DFT results

hexagonal La2Pt12Ga7 (P-6, No. 174) by DFT (r2SCAN) -> plasma frequency 2.54 eV, v_F,rms 3.53 ×10⁵ m/s, interconnect figure of merit ρλ 29.7 ×10⁻¹⁶ Ω m², ħω_p,min 2.07 eV, ħω_p (max) 3.29 eV, electrical resistivity times electron mean free path (ρ·λ) for transport along the best axis 19.3 ×10⁻¹⁶ Ω m²
monoclinic Y5Rh2 (C2/c, No. 15) by DFT (r2SCAN) -> plasma frequency 1.77 eV, v_F,rms 1.69 ×10⁵ m/s, interconnect figure of merit ρλ 29.0 ×10⁻¹⁶ Ω m², ħω_p,min 1.75 eV, ħω_p (max) 1.82 eV, electrical resistivity times electron mean free path (ρ·λ) for transport along the best axis 27.8 ×10⁻¹⁶ Ω m²
monoclinic Sr2NiP2 (C2/m, No. 12) by DFT (r2SCAN) -> plasma frequency 2.27 eV, v_F,rms 3.30 ×10⁵ m/s, interconnect figure of merit ρλ 35.3 ×10⁻¹⁶ Ω m², ħω_p,min 0.74 eV, ħω_p (max) 3.59 eV, electrical resistivity times electron mean free path (ρ·λ) for transport along the best axis 16.1 ×10⁻¹⁶ Ω m²
hexagonal HfRh6As4 (P-6m2, No. 187) by DFT (r2SCAN) -> plasma frequency 2.60 eV, v_F,rms 2.89 ×10⁵ m/s, interconnect figure of merit ρλ 22.7 ×10⁻¹⁶ Ω m², ħω_p,min 2.26 eV, ħω_p (max) 3.18 eV, electrical resistivity times electron mean free path (ρ·λ) for transport along the best axis 15.3 ×10⁻¹⁶ Ω m²
monoclinic TaNbSi4 (C2/m, No. 12) by DFT (r2SCAN) -> plasma frequency 5.55 eV, v_F,rms 8.03 ×10⁵ m/s, interconnect figure of merit ρλ 13.3 ×10⁻¹⁶ Ω m², ħω_p,min 4.74 eV, ħω_p (max) 5.93 eV, electrical resistivity times electron mean free path (ρ·λ) for transport along the best axis 11.8 ×10⁻¹⁶ Ω m²
La6ScGe2S14 (P3) by DFT (r2SCAN) -> plasma frequency 0.76 eV, v_F,rms 1.80 ×10⁵ m/s, interconnect figure of merit ρλ 158 ×10⁻¹⁶ Ω m², ħω_p,min 0.32 eV, ħω_p (max) 1.24 eV, electrical resistivity times electron mean free path (ρ·λ) for transport along the best axis 61.4 ×10⁻¹⁶ Ω m²
tetragonal YNiC (P4_2/mmc, No. 131) by DFT (r2SCAN) -> plasma frequency 3.65 eV, v_F,rms 4.61 ×10⁵ m/s, interconnect figure of merit ρλ 17.9 ×10⁻¹⁶ Ω m², ħω_p,min 1.11 eV, ħω_p (max) 4.40 eV, electrical resistivity times electron mean free path (ρ·λ) for transport along the best axis 12.4 ×10⁻¹⁶ Ω m²
hexagonal La6Al2Ge (P-62m, No. 189) by DFT (r2SCAN) -> plasma frequency 1.74 eV, v_F,rms 2.37 ×10⁵ m/s, interconnect figure of merit ρλ 41.8 ×10⁻¹⁶ Ω m², ħω_p,min 1.51 eV, ħω_p (max) 2.13 eV, electrical resistivity times electron mean free path (ρ·λ) for transport along the best axis 29.2 ×10⁻¹⁶ Ω m²
hexagonal PuGa2 (P6/mmm, No. 191) by DFT (r2SCAN) -> plasma frequency 3.35 eV, v_F,rms 3.61 ×10⁵ m/s, interconnect figure of merit ρλ 17.6 ×10⁻¹⁶ Ω m², ħω_p,min 3.34 eV, ħω_p (max) 3.37 eV, electrical resistivity times electron mean free path (ρ·λ) for transport along the best axis 17.3 ×10⁻¹⁶ Ω m²
CoAlAm3S7 (P63) by DFT (r2SCAN) -> plasma frequency 0.49 eV, v_F,rms 0.55 ×10⁵ m/s, interconnect figure of merit ρλ 126 ×10⁻¹⁶ Ω m², ħω_p,min 0.47 eV, ħω_p (max) 0.51 eV, electrical resistivity times electron mean free path (ρ·λ) for transport along the best axis 105 ×10⁻¹⁶ Ω m²
orthorhombic NiPTe (Pmn2_1, No. 31) by DFT (r2SCAN) -> plasma frequency 4.51 eV, v_F,rms 5.13 ×10⁵ m/s, interconnect figure of merit ρλ 13.1 ×10⁻¹⁶ Ω m², ħω_p,min 4.22 eV, ħω_p (max) 4.68 eV, electrical resistivity times electron mean free path (ρ·λ) for transport along the best axis 12.4 ×10⁻¹⁶ Ω m²
Ti6GaC3 (P21/m) by DFT (r2SCAN) -> plasma frequency 2.04 eV, v_F,rms 2.12 ×10⁵ m/s, interconnect figure of merit ρλ 26.9 ×10⁻¹⁶ Ω m², ħω_p,min 1.42 eV, ħω_p (max) 2.69 eV, electrical resistivity times electron mean free path (ρ·λ) for transport along the best axis 16.6 ×10⁻¹⁶ Ω m²
monoclinic BaW6O18 (C2/m, No. 12) by r2SCAN+U -> plasma frequency 3.01 eV, v_F,rms 6.43 ×10⁵ m/s, interconnect figure of merit ρλ 36.2 ×10⁻¹⁶ Ω m², ħω_p,min 0.29 eV, ħω_p (max) 4.62 eV, electrical resistivity times electron mean free path (ρ·λ) for transport along the best axis 16.4 ×10⁻¹⁶ Ω m²
monoclinic Y4PTe2S (P2/m, No. 10) by r2SCAN+rVV10 -> plasma frequency 3.36 eV, v_F,rms 5.62 ×10⁵ m/s, interconnect figure of merit ρλ 25.6 ×10⁻¹⁶ Ω m², ħω_p,min 2.26 eV, ħω_p (max) 3.90 eV, electrical resistivity times electron mean free path (ρ·λ) for transport along the best axis 19.6 ×10⁻¹⁶ Ω m²
tetragonal Ni12IrPt3 (P4/mmm, No. 123) by DFT (r2SCAN) -> plasma frequency 5.64 eV, v_F,rms 3.33 ×10⁵ m/s, interconnect figure of merit ρλ 7.30 ×10⁻¹⁶ Ω m², ħω_p,min 5.45 eV, ħω_p (max) 5.73 eV, electrical resistivity times electron mean free path (ρ·λ) for transport along the best axis 6.83 ×10⁻¹⁶ Ω m²
cubic VMn2As (Fm-3m, No. 225) by DFT (r2SCAN) -> plasma frequency 3.66 eV, v_F,rms 2.87 ×10⁵ m/s, interconnect figure of merit ρλ 12.5 ×10⁻¹⁶ Ω m², degree of spin polarization of the current -26 %
Sr3GaSn3 (C2/m) by DFT (r2SCAN) -> plasma frequency 1.31 eV, v_F,rms 2.78 ×10⁵ m/s, interconnect figure of merit ρλ 85.6 ×10⁻¹⁶ Ω m², ħω_p,min 1.08 eV, ħω_p (max) 1.59 eV, electrical resistivity times electron mean free path (ρ·λ) for transport along the best axis 61.0 ×10⁻¹⁶ Ω m²
tetragonal Nb2NiCu (P4/mmm, No. 123) by DFT (r2SCAN) -> plasma frequency 6.63 eV, v_F,rms 5.65 ×10⁵ m/s, interconnect figure of merit ρλ 6.78 ×10⁻¹⁶ Ω m², ħω_p,min 5.40 eV, ħω_p (max) 7.16 eV, electrical resistivity times electron mean free path (ρ·λ) for transport along the best axis 5.68 ×10⁻¹⁶ Ω m²
tetragonal Co5Zn2GeB2 (P4/mbm, No. 127) by DFT (r2SCAN) -> plasma frequency 2.42 eV, v_F,rms 3.35 ×10⁵ m/s, interconnect figure of merit ρλ 31.4 ×10⁻¹⁶ Ω m², ħω_p,min 2.11 eV, ħω_p (max) 2.94 eV, electrical resistivity times electron mean free path (ρ·λ) for transport along the best axis 22.9 ×10⁻¹⁶ Ω m²
tetragonal Ti2CoB2 (P4/mbm, No. 127) by DFT (r2SCAN) -> plasma frequency 2.98 eV, v_F,rms 3.03 ×10⁵ m/s, interconnect figure of merit ρλ 17.7 ×10⁻¹⁶ Ω m², ħω_p,min 2.97 eV, ħω_p (max) 3.02 eV, electrical resistivity times electron mean free path (ρ·λ) for transport along the best axis 16.7 ×10⁻¹⁶ Ω m²
Y3Rh9B2As (P-3m1) by DFT (r2SCAN) -> plasma frequency 2.35 eV, v_F,rms 2.30 ×10⁵ m/s, interconnect figure of merit ρλ 24.0 ×10⁻¹⁶ Ω m², ħω_p,min 2.17 eV, ħω_p (max) 2.43 eV, electrical resistivity times electron mean free path (ρ·λ) for transport along the best axis 22.7 ×10⁻¹⁶ Ω m²
tetragonal Zr2Ag (P4/nmm, No. 129) by DFT (r2SCAN) -> plasma frequency 4.15 eV, v_F,rms 3.66 ×10⁵ m/s, interconnect figure of merit ρλ 11.3 ×10⁻¹⁶ Ω m², ħω_p,min 3.35 eV, ħω_p (max) 4.50 eV, electrical resistivity times electron mean free path (ρ·λ) for transport along the best axis 9.54 ×10⁻¹⁶ Ω m²
Sc2ZrRu5B2 (P4/mbm) by DFT (r2SCAN) -> plasma frequency 3.59 eV, v_F,rms 3.27 ×10⁵ m/s, interconnect figure of merit ρλ 14.8 ×10⁻¹⁶ Ω m², ħω_p,min 2.51 eV, ħω_p (max) 5.11 eV, electrical resistivity times electron mean free path (ρ·λ) for transport along the best axis 8.45 ×10⁻¹⁶ Ω m²
tetragonal ScZr2Ni9 (P4/mmm, No. 123) by DFT (r2SCAN) -> plasma frequency 3.28 eV, v_F,rms 3.51 ×10⁵ m/s, interconnect figure of merit ρλ 24.5 ×10⁻¹⁶ Ω m², ħω_p,min 3.04 eV, ħω_p (max) 3.39 eV, electrical resistivity times electron mean free path (ρ·λ) for transport along the best axis 23.8 ×10⁻¹⁶ Ω m²